Simulation summary

PBE run on A15 triniobium germanide, zirconium atom occupying a niobium lattice site (Zr_Nb), 1 in 24 finished: substitution energy = 0.15 eV
r2SCAN run on cubic iridium monosilicide (IrSi) (P2₁3), palladium atom occupying an iridium lattice site (Pd_Ir), 1 in 16 (remark: doubtful) finished: substitution energy = 0.16 eV